| compound | symmetry | theory | calculated band gap [eV] |
|---|---|---|---|
| rhombohedral RbWF₇ | R3m | HSE06 | 6.53 |
| Na2TiGeO5 | P4/nmm | r2SCAN | 3.86 |